Task: estimate the TM result for Cd₃Zn₃SSe₅ (No. 8) (remark: doubtful: it includes the strain energy of another functional's geometry).
Answer: enthalpy of formation -0.56 eV per atom

Q: What does r²SCAN give for PbAl₂HfO₆ (No. 38)?
A: The enthalpy of formation is -2.98 eV per atom.

Q: What does SevenNet-0 (machine-learned potential) give for Gd2S3-type Sc2O3 (Pnma)?
A: The enthalpy of formation is -3.44 eV per atom.
In the lab, Sc2O3 (cubic, Ia-3) shows a formation enthalpy of -1908 kJ/mol, or -3.955 eV/atom (298 K).

Task: estimate the PET-OMat-S (machine-learned potential) result for RhPdNi₂Si₂ (No. 99).
Answer: enthalpy of formation -0.68 eV per atom